First-principles data

## diamond (carbon), As substitutional adjacent to a Mg substitutional (As_C–Mg_C), charge 0, spin 1/2, about C3v symmetry, nucleus: Mg with 9 C at 1.82 to 2.19 Å and 1 As at 2.19 Å, part of the defect, 2.19 Å from the atom with the most spin
PBEsol on HSE06 geometries results
remark: the isotropic part lacks core polarization
²⁵Mg isotropic hyperfine coupling constant: -38.8 MHz
anisotropic ²⁵Mg hyperfine coupling constant b (A∥ = a + 2b): -0.19 MHz